Si3H8* -> SiH3SiH2SiH2* + H* on PtSi(011) with Si termination, in the b < a < c setting by optB88-vdW//rev-vdW-DF2 (remark: not checked against measurements) -> reaction energy with each species adsorbed separately -1.32 eV